PBEsol predicts that a (001)-oriented surface of Be2Ga2Al4O11 in C2/c has an E_surf of 1.3 J/m2. r2SCAN+rVV10 predicts that a (013)-oriented surface of ordered GeTe0.5Se0.5 in Pmc21 has an E_surf of 0.3 J/m2. r2SCAN predicts that a (20-21)-oriented surface of Sr3Ga3Ge2SbO14 in P321 (remark: may be polar) has an E_surf of 1.3 J/m2. r2SCAN predicts that a (10-10)-oriented surface of C14 Laves phase KAu2 in P63/mmc has an E_surf of 0.4 J/m2.